First-principles data

According to hybrid DFT (HSE06), Zn2YIn3Ge2N8 [C2, monoclinic] (remark: doubtful: it includes the strain energy of another functional's geometry) has an energy of mixing from ZnY2GeN4 and ZnIn2GeN4 in the I-42m structure of -6.13 meV/atom.